According to r2SCAN ΔSCF on r2SCAN+rVV10 geometries, a surface Hf atom (bonded to 4 F and 4 O; 2.3 Å below the adsorbate-free surface's top heavy atom; one of 4 alike) beside intact adsorbed NMe3 on fluorinated m-HfO2(-111) at a coverage of 18.3 F atoms nm⁻² (at a coverage of 0.76/nm²) (remark: its lab check passed, but had no case like this; the surface is metastable, as it has a lower form; a bond of the surface opens; less sure for a transition metal in a compound) has a ΔEB(Hf 4f7/2) relative to the substrate line of 1.00 eV, an initial-state Hf 4f7/2 chemical shift referenced to the substrate signal of 0.66 eV and a Hf 4f7/2 core-level shift from the substrate line (final-state part only) of 0.34 eV.